Computed values

[r²SCAN+rVV10, with independent particles] intermetallic PtCdBi in F-43m, #216, gap: HSE06: thickness giving an optical density (OD) of 3 at a wavelength of 193 nm = 54 nm, n (film, λ = 193 nm) = 1.10, extinction coefficient κ of the film at a wavelength of 193 nm = 2.08
[PBEsol, with independent particles] indium titanium nitride (InTiN2) in R-3m, #166, gap: HSE06: thickness giving an optical density (OD) of 3 at a wavelength of 193 nm = 42 nm, n (film, λ = 193 nm) = 2.10, extinction coefficient κ of the film at a wavelength of 193 nm = 2.48
[r²SCAN, with independent particles] scandium copper silicide (Sc2CuSi2) in C2/m, #12, gap: HSE06: thickness giving an optical density (OD) of 3 at a wavelength of 193 nm = 46 nm, n (film, λ = 193 nm) = 1.69, extinction coefficient κ of the film at a wavelength of 193 nm = 2.33
[r²SCAN, with independent particles] strontium zinc germanide (SrZn4Ge2) in Cmmm, #65, gap: HSE06: thickness giving an optical density (OD) of 3 at a wavelength of 193 nm = 57 nm, n (film, λ = 193 nm) = 0.50, extinction coefficient κ of the film at a wavelength of 193 nm = 2.06
[r²SCAN, with independent particles] intermetallic GdMgSn in I4/mmm, #139, gap: HSE06: thickness giving an optical density (OD) of 3 at a wavelength of 193 nm = 53 nm, n (film, λ = 193 nm) = 0.91, extinction coefficient κ of the film at a wavelength of 193 nm = 2.15
[r²SCAN, with independent particles] ZrMn6Si6 in P6/mmm, gap: HSE06: thickness giving an optical density (OD) of 3 at a wavelength of 193 nm = 39 nm, n (film, λ = 193 nm) = 2.15, extinction coefficient κ of the film at a wavelength of 193 nm = 2.64
[r²SCAN with the gap of HSE06, with independent particles] Ag2SeSnTe2 in Cmc21, #36, gap: HSE06: thickness giving an optical density (OD) of 3 at a wavelength of 193 nm = 58 nm, n (film, λ = 193 nm) = 1.75, extinction coefficient κ of the film at a wavelength of 193 nm = 1.84
[PBEsol, with independent particles] lead palladium oxide (PbPd2O4) in I41/a, #88, gap: HSE06: thickness giving an optical density (OD) of 3 at a wavelength of 193 nm = 70 nm, n (film, λ = 193 nm) = 1.89, extinction coefficient κ of the film at a wavelength of 193 nm = 1.53
[r²SCAN, with independent particles] scandium zirconium nitride (Sc8ZrN6) in R-3, #148, gap: HSE06: thickness giving an optical density (OD) of 3 at a wavelength of 193 nm = 70 nm, n (film, λ = 193 nm) = 2.09, extinction coefficient κ of the film at a wavelength of 193 nm = 1.51